* oxygen vacancy (V_O) close to the interface of ZnO(11-20) with amorphous Al2O3, interface 1, depth 4.2 Å into a-Al2O3, 3 aluminum neighbors: HSE06 (remark: one site in one model; one charge is only metastable; a lower structure may be missing; this method missed its lab check) thermodynamic charge-state transition energy (+2/+1) from the valence band top of ZnO 5.18 eV, energy from the +2/+1 defect transition level up to the ZnO CBM -2.66 eV, trap energy E_T − E_V for the +2/+1 transition, with respect to the a-Al2O3 valence band 5.18 eV, separation between the amorphous Al2O3 conduction-band edge and the +2/+1 trap level, E_C − E_t 0.25 eV, thermodynamic charge-state transition energy (+2/0) from the valence band top of ZnO 4.35 eV, energy from the +2/0 defect transition level up to the ZnO CBM -1.83 eV